Relaxed structures from a DFT study of interstitial Pd in Al7BN8 (Cm)

They can include metastable forms and reference structures, such as a clean host or a free molecule. Learned potentials proposed many of the starting structures, and made any amorphous part.

A periodic cell (Al105B15N120Pd, charge +3, atomic moments summing to 0.9 μB), relaxed in r2SCAN with forces of up to 0.12 eV/Å left:
241
Lattice="9.7746 -9.1373 5.2844 -9.7746 -9.1373 -5.2844 4.8652 -9.1373 -10.5552" pbc="T T T"
N -1.854 -19.843 -13.272
Al -4.866 -16.678 -13.143
Al 0.08 -16.734 -13.116
Al 0.054 -13.685 -13.144
N -1.853 -16.786 -13
N 0.764 -21.321 -12.306
N 0.618 -18.276 -12.281
N -4.259 -15.193 -12.274
N 0.808 -15.21 -12.281
Al -2.428 -15.116 -12.237
B -2.482 -17.759 -11.999
N 2.931 -21.321 -10.674
N -1.901 -18.173 -10.65
N 2.967 -15.208 -10.665
N -1.955 -12.183 -10.687
Al 4.842 -21.321 -10.552
Al -4.92 -15.218 -10.558
Al -0.078 -12.183 -10.578
N 3.114 -24.385 -10.531
Al 0.19 -21.32 -10.505
N 3.115 -18.255 -10.532
Al 0.009 -18.245 -10.549
N -1.793 -15.205 -10.521
Al 0.075 -15.223 -10.539
Al 4.856 -15.222 -10.532
N 3.148 -12.183 -10.549
Al 4.856 -9.144 -10.532
N -4.297 -13.728 -9.652
Al 2.372 -13.691 -9.701
Al 2.371 -10.676 -9.701
N 5.488 -25.934 -9.612
Al 2.481 -22.893 -9.639
N 5.464 -22.821 -9.637
N 5.464 -19.82 -9.637
N 0.598 -19.745 -9.635
Al 2.482 -19.748 -9.64
Al 2.474 -16.769 -9.642
N -4.298 -16.706 -9.613
N 0.6 -16.749 -9.634
N 5.488 -16.708 -9.612
Al -2.423 -16.647 -9.563
Al -2.426 -13.718 -9.632
N 0.53 -13.669 -9.649
N 5.562 -13.692 -9.6
N 0.529 -10.697 -9.648
N 5.562 -10.674 -9.6
Pd 4.253 -12.183 -8.465
N 7.921 -13.663 -7.988
Al 4.918 -22.836 -7.863
Al 0.058 -19.798 -7.856
Al 4.919 -19.806 -7.863
Al 9.828 -19.818 -7.859
Al 4.909 -16.826 -7.858
Al 0.068 -16.728 -7.852
Al -4.82 -13.701 -7.881
Al 0.019 -13.723 -7.853
N -6.737 -10.771 -7.855
Al -4.82 -10.664 -7.881
Al 0.018 -10.642 -7.852
N 3.011 -22.977 -7.801
N 7.911 -22.687 -7.805
N 7.911 -19.954 -7.805
N 3.011 -19.665 -7.801
N 3.022 -16.854 -7.802
Al 9.854 -16.769 -7.832
N -1.85 -16.613 -7.769
Al 6.041 -13.868 -7.781
N -1.878 -13.838 -7.792
N 2.796 -13.476 -7.81
N 2.796 -10.89 -7.81
N -1.879 -10.528 -7.792
Al 6.042 -10.498 -7.781
N 3.022 -7.513 -7.802
N 7.921 -16.718 -7.716
B -7.274 -12.183 -7.122
N 0.637 -21.32 -7.012
Al 2.473 -21.32 -6.995
N 5.683 -21.321 -7.023
B 7.31 -21.32 -7.007
N 10.42 -21.32 -6.981
Al 7.347 -18.388 -6.952
N 0.806 -18.262 -7.019
B 2.427 -18.272 -6.991
N 5.516 -18.311 -6.989
N 10.582 -18.294 -6.996
N -4.076 -15.232 -7.022
B -2.448 -15.226 -6.986
N 0.661 -15.213 -6.992
Al 2.505 -15.21 -6.977
N 10.392 -15.228 -6.996
N -4.221 -12.183 -7.046
Al -2.39 -12.183 -6.984
N 0.665 -12.183 -6.963
B 2.228 -12.183 -6.954
N 0.661 -9.153 -6.991
Al 2.505 -9.156 -6.977
N -4.076 -9.134 -7.022
B -2.449 -9.14 -6.986
N 5.804 -15.43 -6.896
N 5.769 -12.183 -6.903
Al 7.683 -12.184 -6.939
N 5.804 -8.937 -6.896
B 7.293 -15.744 -6.715
N -6.73 -12.183 -5.579
N 2.96 -18.261 -5.414
N 12.741 -18.296 -5.38
N 7.873 -15.331 -5.366
N -1.925 -15.23 -5.39
N 2.939 -12.183 -5.401
N -1.925 -9.136 -5.39
N 2.96 -6.105 -5.414
N 3.118 -21.32 -5.277
Al 4.992 -21.32 -5.267
Al 0.107 -18.267 -5.267
Al 4.855 -18.286 -5.273
Al 9.85 -18.28 -5.254
Al 9.783 -15.259 -5.264
Al -0.022 -15.227 -5.273
N 3.122 -15.216 -5.255
Al -4.817 -12.183 -5.335
Al 4.852 -12.183 -5.279
N -6.627 -9.106 -5.289
Al -4.74 -9.111 -5.274
Al -0.022 -9.139 -5.272
N 3.122 -9.149 -5.255
Al 0.107 -6.099 -5.266
N 7.982 -18.299 -5.236
Al 4.972 -15.248 -5.193
N -1.809 -12.183 -5.239
Al 0.051 -12.182 -5.206
N 8.081 -12.183 -5.194
Al 4.973 -9.118 -5.193
Al -7.108 -10.69 -4.551
N 0.601 -19.818 -4.387
Al 2.48 -19.823 -4.404
N 5.478 -19.776 -4.367
Al -2.401 -16.793 -4.362
N 0.593 -16.728 -4.353
Al 2.47 -16.716 -4.372
Al 12.249 -16.735 -4.358
N 10.372 -13.759 -4.35
N -4.29 -13.69 -4.392
Al -2.405 -13.683 -4.36
Al 2.458 -13.733 -4.355
N 5.496 -13.682 -4.367
N -4.29 -10.676 -4.392
Al -2.406 -10.683 -4.36
N 5.496 -10.684 -4.367
Al 2.458 -10.633 -4.355
Al -7.274 -7.636 -4.359
Al -2.401 -7.573 -4.362
N 0.593 -7.638 -4.353
Al 2.47 -7.65 -4.372
N 0.601 -4.548 -4.387
Al 2.48 -4.542 -4.404
Al 7.348 -19.786 -4.347
Al 7.351 -16.857 -4.279
N 5.477 -16.798 -4.329
N 10.375 -16.755 -4.349
N 0.579 -13.733 -4.343
Al 7.375 -13.69 -4.345
Al 7.375 -10.677 -4.345
N 0.579 -10.633 -4.342
N -4.294 -7.577 -4.344
Al 0.059 -16.769 -2.571
Al 9.842 -16.776 -2.566
Al 4.93 -16.74 -2.56
Al -4.805 -13.725 -2.622
Al 0.052 -13.701 -2.564
Al 4.944 -13.716 -2.576
Al 9.832 -13.705 -2.571
Al 0.052 -10.666 -2.563
Al -4.805 -10.642 -2.621
Al 4.944 -10.649 -2.576
Al 0.059 -7.598 -2.571
Al 4.931 -7.625 -2.56
Al 0.065 -4.596 -2.623
N 3.037 -4.458 -2.571
N -1.863 -16.888 -2.513
N 7.924 -16.89 -2.484
N 3.019 -16.616 -2.529
N 3.025 -13.832 -2.52
N -1.872 -13.581 -2.513
N 7.914 -13.594 -2.519
N -1.872 -10.786 -2.513
N 7.914 -10.772 -2.519
N 3.025 -10.534 -2.519
N 3.019 -7.75 -2.529
N -1.862 -7.478 -2.513
N -1.847 -4.691 -2.53
N 0.855 -3.046 -1.833
N 0.65 -18.293 -1.695
Al 2.494 -18.261 -1.734
Al -2.394 -15.232 -1.7
N 0.811 -15.237 -1.73
B 2.44 -15.228 -1.719
N 5.53 -15.228 -1.711
Al 7.371 -15.233 -1.69
N 10.58 -15.242 -1.734
B 12.201 -15.231 -1.706
B -2.44 -12.183 -1.722
N 0.637 -12.183 -1.71
Al 2.481 -12.183 -1.704
N 5.697 -12.183 -1.743
B 7.323 -12.183 -1.718
Al -2.394 -9.134 -1.701
N 0.811 -9.129 -1.729
B 2.44 -9.138 -1.719
N 5.53 -9.137 -1.711
Al 7.371 -9.133 -1.691
B -2.432 -6.082 -1.728
N 0.65 -6.074 -1.695
Al 2.493 -6.105 -1.734
Al -2.386 -3.045 -1.744
N 2.971 -15.228 -0.108
N 7.854 -12.183 -0.13
N 2.971 -9.138 -0.108
Al 0.229 -3.045 -0.133
Al 0.129 -15.238 0.024
Al 4.871 -15.217 0.006
N 8.008 -15.227 0.029
N 3.127 -12.184 0.017
Al 5.004 -12.183 0.017
Al 9.753 -12.183 -0.013
Al 0.129 -9.129 0.024
Al 4.872 -9.148 0.006
N 8.008 -9.138 0.029
N 3.148 -6.123 -0.005
Al 5.034 -6.118 0.01
Al 2.666 -4.539 0.733
Al 2.482 -13.667 0.907
N 5.493 -13.725 0.923
Al 7.372 -13.733 0.903
Al 2.482 -10.7 0.906
N 5.493 -10.641 0.923
Al 7.372 -10.632 0.903
N 5.481 -7.652 0.94
Al 2.501 -7.593 0.925
Al 9.839 -10.633 2.661
N 7.927 -10.538 2.754
B 7.342 -9.146 3.556

A periodic cell (Al105B15N120Pd, charge -3, atomic moments summing to 0.5 μB), relaxed in r2SCAN with forces of up to 0.16 eV/Å left:
241
Lattice="9.7746 -9.1373 5.2844 -9.7746 -9.1373 -5.2844 4.8652 -9.1373 -10.5552" pbc="T T T"
Al 0.047 -22.852 -13.123
Al 0.05 -19.792 -13.122
N -1.855 -19.678 -13.089
N -1.845 -16.881 -13.082
Al 0.062 -16.781 -13.136
Al -4.853 -16.745 -13.128
N 0.805 -21.323 -12.283
N 0.643 -18.291 -12.257
B -2.426 -18.237 -12.265
N 0.773 -15.28 -12.282
N -4.221 -15.228 -12.273
Al -2.377 -15.23 -12.262
N 2.971 -15.345 -10.759
N 2.979 -21.325 -10.661
N -1.891 -18.266 -10.674
N -1.877 -12.183 -10.679
N 3.174 -12.184 -10.672
Al -4.88 -15.221 -10.554
Al 0.037 -12.182 -10.581
N 3.124 -24.345 -10.511
Al 0.113 -21.322 -10.527
Al 4.879 -21.325 -10.528
Al 0 -18.282 -10.536
N 3.128 -18.306 -10.516
Al 0.114 -15.251 -10.532
N -1.759 -15.238 -10.526
Al 2.495 -10.573 -9.872
Al 2.502 -13.776 -9.832
N 5.582 -13.733 -9.704
N 5.608 -10.643 -9.72
N 5.48 -25.927 -9.621
Al 2.488 -22.864 -9.617
N 5.507 -22.823 -9.62
N 0.613 -19.785 -9.624
Al 2.49 -19.786 -9.62
N 5.507 -19.825 -9.621
N 0.614 -16.787 -9.614
Al 2.502 -16.804 -9.623
N -4.267 -16.725 -9.632
Al -2.39 -16.724 -9.632
N 5.486 -16.722 -9.627
N -4.244 -13.727 -9.637
Al -2.366 -13.733 -9.644
N 0.615 -13.691 -9.642
N 0.61 -10.668 -9.647
N 3.313 -10.04 -8.268
N 3.238 -14.193 -8.157
Pd 3.034 -12.108 -8.054
Al 5.07 -10.568 -7.953
Al 9.831 -16.723 -7.857
Al 5.038 -13.783 -7.934
Al -4.795 -13.693 -7.864
Al -4.795 -10.673 -7.863
N 3.045 -22.927 -7.786
Al 4.959 -22.851 -7.842
N 7.944 -22.719 -7.786
N 7.944 -19.927 -7.788
Al 0.053 -19.824 -7.844
Al 4.962 -19.8 -7.843
N 3.045 -19.714 -7.785
N 3.031 -17.017 -7.767
Al 0.067 -16.761 -7.842
Al 4.947 -16.776 -7.85
N -1.846 -16.634 -7.789
N 7.923 -16.624 -7.801
N -1.824 -13.832 -7.798
N 7.915 -13.83 -7.803
Al 0.101 -13.731 -7.839
N -6.695 -10.779 -7.81
Al 0.086 -10.633 -7.844
N -1.835 -10.532 -7.801
N 3.01 -7.355 -7.744
N 0.637 -21.32 -6.958
Al 2.476 -21.323 -6.95
N 5.726 -21.324 -7.003
B 7.366 -21.323 -6.992
N 10.477 -21.321 -7.006
N 0.815 -18.296 -7.01
B 2.472 -18.312 -7.006
N 5.558 -18.286 -6.989
Al 7.401 -18.28 -6.979
N 10.536 -18.224 -7.006
Al 2.508 -15.366 -7.003
N 5.751 -15.266 -6.997
B 7.342 -15.263 -6.986
N -4.05 -15.228 -7.02
B -2.424 -15.233 -6.995
N 0.667 -15.248 -6.978
N 10.414 -15.215 -6.974
B -7.296 -12.186 -7.016
N -4.193 -12.183 -7.003
Al -2.355 -12.183 -6.974
N 5.518 -12.181 -7.006
Al 7.367 -12.184 -6.991
N -4.053 -9.136 -7.021
B -2.429 -9.129 -6.998
N 0.647 -9.113 -6.985
Al 2.495 -9.065 -6.985
N 5.767 -9.1 -6.991
N 0.634 -12.184 -6.835
B 2.086 -11.831 -6.365
N 12.736 -18.147 -5.511
N 3.002 -18.294 -5.383
N -1.91 -15.233 -5.408
N 7.875 -15.236 -5.395
N -6.709 -12.19 -5.416
N -1.916 -9.132 -5.405
N 3.002 -6.069 -5.375
Al 0.12 -18.288 -5.254
Al 4.894 -18.284 -5.27
Al 9.881 -18.247 -5.253
Al -0.016 -15.245 -5.269
N 3.116 -15.242 -5.256
Al 4.999 -15.233 -5.265
Al 9.771 -15.224 -5.253
Al -4.838 -12.186 -5.283
Al 4.833 -12.183 -5.286
N 8.011 -12.184 -5.269
N -6.607 -9.122 -5.28
Al -4.742 -9.123 -5.265
Al -0.021 -9.126 -5.273
Al 5.013 -9.128 -5.261
Al 0.12 -6.081 -5.254
N 3.153 -21.32 -5.239
Al 5.024 -21.322 -5.248
N 8.008 -18.263 -5.242
N -1.843 -12.186 -5.2
N 3.142 -9.109 -5.241
Al -0.013 -12.191 -5.107
N 2.908 -12.209 -5.117
N 0.637 -19.806 -4.371
Al 2.495 -19.835 -4.352
N 5.527 -19.777 -4.354
Al 7.405 -19.77 -4.362
Al -2.383 -16.808 -4.377
Al 2.497 -16.751 -4.36
N 5.493 -16.774 -4.352
N 0.62 -16.733 -4.36
N 5.475 -13.683 -4.377
Al 7.362 -13.681 -4.392
N 5.481 -10.685 -4.378
Al 7.365 -10.686 -4.392
Al -7.196 -10.64 -4.411
Al -7.274 -7.659 -4.365
N -4.26 -7.587 -4.359
Al -2.38 -7.557 -4.37
N 0.62 -7.638 -4.362
Al 2.5 -7.614 -4.359
N 0.636 -4.562 -4.371
Al 2.494 -4.532 -4.352
Al 7.375 -16.776 -4.349
N 10.384 -16.717 -4.332
Al 12.275 -16.715 -4.323
N 0.562 -13.758 -4.305
Al 2.445 -13.812 -4.28
N -4.279 -13.7 -4.346
Al -2.412 -13.705 -4.334
N 10.384 -13.722 -4.339
N -4.279 -10.671 -4.347
Al -2.409 -10.665 -4.335
N 0.55 -10.615 -4.301
Al 2.442 -10.561 -4.313
N -1.839 -16.76 -2.568
Al 0.067 -16.775 -2.58
Al 4.957 -16.74 -2.571
Al 9.838 -16.739 -2.56
Al 4.947 -13.725 -2.588
Al 9.825 -13.68 -2.559
N 7.909 -13.6 -2.581
N 7.913 -10.765 -2.582
Al 4.943 -10.641 -2.593
N -1.836 -7.603 -2.556
Al 0.07 -7.596 -2.583
Al 4.96 -7.624 -2.572
Al -4.751 -4.567 -2.58
Al -0.019 -4.519 -2.617
N 7.92 -16.866 -2.508
N 3.043 -16.635 -2.514
N 3.028 -13.866 -2.476
Al 0.059 -13.714 -2.525
N -1.852 -13.562 -2.493
N -1.853 -10.81 -2.493
Al 0.058 -10.658 -2.524
N 3.024 -10.502 -2.488
N 3.045 -7.731 -2.512
N -1.903 -4.942 -2.455
N 3.08 -4.451 -2.526
Al -2.272 -3.048 -1.954
N 5.669 -12.182 -1.783
B 7.331 -12.183 -1.784
N 0.91 -3.049 -1.752
N 0.653 -18.3 -1.743
Al 2.486 -18.294 -1.711
Al -2.384 -15.203 -1.684
N 0.828 -15.245 -1.707
B 2.462 -15.239 -1.686
N 5.545 -15.227 -1.714
Al 7.389 -15.202 -1.686
N 10.581 -15.205 -1.724
B 12.242 -15.206 -1.719
B -2.421 -12.186 -1.711
N 0.664 -12.186 -1.695
Al 2.51 -12.181 -1.693
Al -2.381 -9.169 -1.687
Al 7.39 -9.164 -1.689
N 0.829 -9.125 -1.71
B 2.463 -9.132 -1.695
N 5.546 -9.14 -1.718
B -2.413 -6.188 -1.732
N 0.654 -6.069 -1.747
Al 2.488 -6.074 -1.714
N 7.825 -12.183 -0.333
N 2.997 -15.24 -0.098
N 2.998 -9.134 -0.102
Al 0.134 -15.238 0.046
Al 4.909 -15.217 0.016
N 8.021 -15.188 0.039
N 3.156 -12.186 0.026
Al 5.055 -12.185 0.013
Al 4.91 -9.153 0.012
N 8.021 -9.178 0.036
Al 0.138 -9.137 0.041
Al 0.006 -6.087 -0.023
N 3.161 -6.106 0.006
Al 5.027 -6.106 0.017
Al 0.192 -3.047 -0.023
Al 9.696 -12.184 0.074
Al 2.531 -13.676 0.927
N 5.524 -13.725 0.919
Al 2.532 -10.696 0.926
N 5.524 -10.644 0.916
Al 2.506 -7.577 0.912
N 5.511 -7.643 0.92
Al 2.562 -4.595 0.88
Al 7.453 -13.611 0.986
Al 7.451 -10.755 0.981
Al 5.023 -10.664 2.702
Al 9.757 -10.712 2.669
N 7.87 -10.291 2.818
B 7.362 -9.033 3.54
Al 9.772 -9.151 5.27

A periodic cell (Al42B6N48Pd, charge +2), relaxed in r2SCAN with forces of up to 0.25 eV/Å left:
97
Lattice="9.7657 0 0.0055 4.8829 -9.1373 0.0027 -0.0177 0 -10.5579" pbc="T T T"
Al 4.975 -6.068 -10.518
Al 9.758 -6.12 -10.55
N 12.874 -6.084 -10.52
Al 9.858 -3.099 -10.525
Al 4.879 -3.034 -10.548
Al 0.202 -0.034 -10.421
N 2.908 -0.015 -10.446
Al 4.809 -0.001 -10.44
Al 7.388 -1.561 -9.66
N 5.474 -7.595 -9.606
Al 7.338 -7.601 -9.593
N 10.354 -7.627 -9.626
Al 12.232 -7.545 -9.609
Al 2.483 -4.601 -9.631
Al 7.368 -4.55 -9.646
N 10.372 -4.63 -9.634
N 5.491 -4.528 -9.642
Al 2.458 -1.567 -9.593
N 10.363 -1.587 -9.6
N 5.497 -1.515 -9.648
Al 4.951 -4.583 -7.867
Al 9.841 -4.584 -7.86
N 7.923 -7.754 -7.787
Al 4.943 -7.599 -7.833
Al 9.836 -7.641 -7.829
N 12.798 -7.496 -7.783
N 3.04 -4.714 -7.799
N 7.923 -4.461 -7.83
N 7.919 -1.647 -7.821
Al 9.827 -1.569 -7.829
Al 4.97 -1.522 -7.846
N 3.053 -1.422 -7.792
N 5.551 -6.083 -7.005
Al 7.392 -6.093 -6.991
N 10.6 -6.109 -7.012
B 12.217 -6.101 -6.994
Al 2.514 -3.075 -6.983
N 5.712 -3.058 -7.026
B 7.342 -3.102 -7.033
N 10.44 -3.08 -6.999
N 0.828 -0.015 -7.044
B 2.467 -0.016 -7.022
N 5.551 -0.015 -6.973
Al 7.386 -0.007 -6.979
N 7.866 -3.123 -5.491
N 12.747 -6.101 -5.384
N 3.017 -0.023 -5.419
Al 4.875 -6.083 -5.308
N 8.061 -6.112 -5.279
Al 9.934 -6.106 -5.258
N 3.172 -3.063 -5.257
Al 5.043 -3.077 -5.272
Al 9.763 -3.087 -5.303
Al 0.126 -0.016 -5.294
Al 4.911 -0.006 -5.259
N 8.016 -0.025 -5.235
N 5.532 -7.594 -4.458
Al 7.386 -7.606 -4.469
Al 2.46 -1.567 -4.466
Al 7.43 -1.61 -4.485
Al 7.397 -4.647 -4.384
Al 2.5 -4.541 -4.368
N 10.396 -1.565 -4.441
N 10.407 -7.65 -4.306
Al 12.306 -7.65 -4.341
N 5.513 -4.614 -4.349
N 10.386 -4.553 -4.345
N 5.517 -1.512 -4.296
N 8.169 -1.929 -2.794
Al 5.268 -7.497 -2.675
Al 9.678 -7.552 -2.61
N 7.723 -7.49 -2.563
Al 4.946 -4.559 -2.588
Al 9.839 -4.626 -2.577
N 2.801 -1.7 -2.562
Al 4.653 -1.669 -2.645
Al 9.995 -1.647 -2.646
N 13.051 -7.573 -2.51
N 7.934 -4.827 -2.525
N 3.042 -4.429 -2.513
Pd 6.838 -0.677 -1.985
N 5.165 -9.117 -1.723
B 7.327 -6.073 -1.709
N 10.432 -6.149 -1.721
N 5.726 -6.017 -1.691
Al 12.274 -6.049 -1.682
Al 7.411 -3.237 -1.731
B 2.403 -3.122 -1.7
N 10.601 -3.138 -1.692
N 5.541 -3.007 -1.74
Al 2.805 -0.017 -1.698
N 4.91 -0.018 -1.721
B 13.441 -8.666 -1.545
N 12.896 -9.045 -0.13
N 7.88 -6.111 -0.122
N 3.001 -3.054 -0.122
N 8.006 -3.059 -0.003

A periodic cell (Al42B6N48Pd, charge +4), relaxed in HSE06 with forces of up to 0.28 eV/Å left:
97
Lattice="9.7657 0 0.0055 4.8829 -9.1373 0.0027 -0.0177 0 -10.5579" pbc="T T T"
N 7.972 -9.103 -10.544
Al 9.693 -6.086 -10.529
N 12.855 -6.143 -10.541
Al 9.692 -0.022 -10.529
N 8.06 -3.054 -10.432
Al 2.614 -4.553 -9.83
Al 2.615 -1.556 -9.83
N 5.368 -4.556 -9.684
Al 7.209 -4.591 -9.702
N 5.368 -1.554 -9.685
Al 7.209 -1.518 -9.703
N 5.443 -7.677 -9.595
Al 7.324 -7.651 -9.613
N 10.325 -7.569 -9.593
Al 12.206 -7.596 -9.611
N 10.382 -4.542 -9.592
N 10.383 -1.565 -9.592
Pd 9.107 -3.052 -8.574
N 2.969 -4.545 -7.994
N 2.969 -1.569 -7.995
Al 4.869 -4.575 -7.896
Al 4.87 -1.534 -7.896
Al 9.803 -7.697 -7.831
Al 4.919 -7.55 -7.834
Al 10.878 -4.782 -7.795
N 7.699 -4.302 -7.835
N 7.698 -1.806 -7.835
Al 1.114 -1.325 -7.801
N 7.903 -7.651 -7.706
N 12.784 -7.595 -7.704
N 5.518 -6.03 -7.005
Al 2.726 -3.056 -6.979
N 5.522 -3.054 -6.987
B 7.101 -3.054 -6.962
N 10.461 -3.054 -7.024
N 5.519 -0.078 -7.005
N 5.795 -8.926 -6.884
N 10.676 -6.319 -6.882
Al 7.374 -5.97 -6.947
Al 7.374 -0.137 -6.947
B 7.276 -8.624 -6.7
B 12.159 -6.619 -6.7
N 7.867 -9.038 -5.376
N 12.75 -6.208 -5.374
N 7.773 -3.054 -5.423
Al 4.891 -6.109 -5.258
Al 9.683 -3.054 -5.303
Al 4.891 0.001 -5.258
Al 4.953 -9.118 -5.195
N 7.979 -6.062 -5.232
Al 9.835 -6.127 -5.194
N 3.095 -3.053 -5.239
Al 4.975 -3.054 -5.197
N 7.98 -0.046 -5.232
Al 2.46 -4.573 -4.381
N 10.35 -4.553 -4.409
N 10.349 -1.555 -4.409
Al 2.459 -1.535 -4.38
N 10.359 -7.652 -4.307
Al 12.231 -7.726 -4.277
N 5.477 -7.592 -4.309
Al 7.349 -7.519 -4.278
N 5.461 -4.61 -4.346
Al 7.332 -4.583 -4.334
N 5.461 -1.498 -4.346
Al 7.332 -1.524 -4.333
Al 4.948 -4.583 -2.574
Al 9.815 -4.611 -2.628
N 3.027 -4.468 -2.564
N 3.027 -1.64 -2.564
Al 4.948 -1.526 -2.575
Al 9.816 -1.497 -2.627
N 12.784 -7.786 -2.472
Al 4.934 -7.644 -2.538
Al 9.818 -7.602 -2.535
N 7.901 -7.459 -2.473
N 7.909 -4.702 -2.489
N 7.909 -1.404 -2.486
B 2.478 -3.055 -1.866
N 10.606 -3.054 -1.885
Al 7.356 -9.129 -1.717
N 10.579 -9.135 -1.717
B 12.194 -9.135 -1.704
N 5.698 -6.11 -1.72
B 7.31 -6.115 -1.704
N 10.401 -6.071 -1.676
Al 12.24 -6.117 -1.714
N 5.568 -3.054 -1.734
Al 7.398 -3.054 -1.715
N 0.634 -0.036 -1.681
N 2.96 -3.054 -0.314
Al 10.075 -3.055 -0.18
N 7.822 -6.097 -0.083
Al 4.856 -3.055 -0.076
N 7.822 -0.013 -0.083
Al 9.863 -9.097 0.006
Al 4.98 -6.15 0.003

A periodic cell (Al42B6N48Pd, charge +3, net moment 1 μB), relaxed in HSE06 with forces of up to 0.12 eV/Å left:
97
Lattice="9.7657 0 0.0055 4.8829 -9.1373 0.0027 -0.0177 0 -10.5579" pbc="T T T"
N 8.006 -3.054 -10.552
N 7.975 -9.104 -10.545
Al 9.701 -6.082 -10.518
N 12.857 -6.141 -10.542
Al 9.701 -0.027 -10.518
Al 2.594 -4.55 -9.829
Al 2.595 -1.559 -9.83
N 5.383 -4.551 -9.695
Al 7.232 -4.561 -9.718
N 5.382 -1.557 -9.696
Al 7.232 -1.548 -9.719
N 5.444 -7.67 -9.598
Al 7.325 -7.647 -9.618
N 10.327 -7.577 -9.595
Al 12.208 -7.599 -9.616
N 10.387 -4.552 -9.586
N 10.388 -1.556 -9.585
Pd 9.097 -3.053 -8.49
N 2.987 -4.545 -7.995
N 2.988 -1.568 -7.997
Al 4.88 -4.579 -7.909
Al 4.881 -1.53 -7.909
Al 9.801 -7.683 -7.833
Al 4.917 -7.562 -7.836
Al 10.885 -4.739 -7.777
N 7.658 -4.313 -7.83
N 7.657 -1.795 -7.83
Al 1.121 -1.369 -7.782
N 7.899 -7.65 -7.712
N 12.78 -7.596 -7.709
N 5.505 -6.044 -7.005
Al 7.36 -5.966 -6.958
Al 2.766 -3.055 -6.95
N 5.502 -3.054 -6.983
B 7.083 -3.054 -6.975
N 5.506 -0.064 -7.006
Al 7.36 -0.142 -6.958
N 5.795 -8.942 -6.89
N 10.677 -6.302 -6.888
N 10.603 -3.054 -6.924
B 7.275 -8.636 -6.712
B 12.158 -6.606 -6.712
N 7.863 -9.042 -5.378
N 12.746 -6.204 -5.376
N 7.783 -3.054 -5.421
Al 9.768 -9.135 -5.261
Al 4.885 -6.111 -5.263
Al 9.709 -3.054 -5.296
Al 4.955 -9.124 -5.198
N 7.981 -6.069 -5.245
Al 9.838 -6.121 -5.196
N 3.131 -3.054 -5.2
Al 4.992 -3.054 -5.187
N 7.981 -0.039 -5.245
Al 2.46 -4.569 -4.373
N 5.471 -4.62 -4.35
N 10.35 -4.557 -4.386
N 10.349 -1.551 -4.386
Al 2.459 -1.539 -4.373
N 5.472 -1.488 -4.35
N 10.357 -7.651 -4.311
Al 12.23 -7.724 -4.284
N 5.475 -7.594 -4.313
Al 7.348 -7.521 -4.285
Al 7.342 -4.589 -4.344
Al 7.343 -1.518 -4.345
Al 4.939 -4.587 -2.584
Al 9.813 -4.607 -2.609
N 3.02 -4.475 -2.557
N 3.019 -1.634 -2.557
Al 4.938 -1.521 -2.584
Al 9.813 -1.501 -2.608
N 12.782 -7.783 -2.478
Al 4.932 -7.644 -2.54
Al 9.816 -7.601 -2.537
N 7.899 -7.462 -2.48
N 7.904 -4.713 -2.509
N 7.904 -1.394 -2.508
B 2.467 -3.055 -1.838
N 5.544 -3.054 -1.765
N 10.597 -3.054 -1.841
Al 7.354 -9.126 -1.714
N 10.578 -9.135 -1.723
N 5.695 -6.11 -1.725
B 7.312 -6.106 -1.712
N 10.398 -6.078 -1.672
Al 12.236 -6.119 -1.711
Al 7.373 -3.054 -1.747
N 0.632 -0.03 -1.678
B 7.313 -0.003 -1.713
N 2.977 -3.055 -0.31
N 7.827 -6.095 -0.088
Al 4.865 -3.054 -0.087
Al 9.978 -3.054 -0.141
N 7.828 -0.014 -0.088
Al 9.867 -9.105 0.006
Al 4.984 -6.141 0.003
